Calculated properties

compound & space group & method & result \\
\hline
TiNbSbO6 & P-1 & r²SCAN & m_h* at 16° from [111] 0.53 m_e; m_h* at 16° from [1−11] 3.0 m_e; hole effective mass m_h* at 6° from [100] 7.6 m_e \\
C12H24CdN10O10 & P-1 & r2SCAN + SOC & magnitude of the valence-band spin splitting 0.00 meV; α (VB spin splitting) 0.00 eV Å; conduction band spin-splitting energy 0.00 meV; linear spin-splitting coefficient of the conduction band 0.00 eV Å \\
Hf3Cu4Zn2 & C2/m & r²SCAN & optical dielectric constant (real part, 633 nm) -6.8; imaginary part of the dielectric function at 633 nm 23 \\
CaMnOsP2 & I-4m2 & HSE06 & calculated band gap 0.00 eV \\